Calculated properties

BaSr₃Ca₂O₆ (C2/m, monoclinic) by r²SCAN0 (remark: doubtful: it includes the strain energy of another functional's geometry) → ΔE_mix vs. P4/mmm SrCaO₂ and P4/mmm BaSrO₂ 3.339 meV atom⁻¹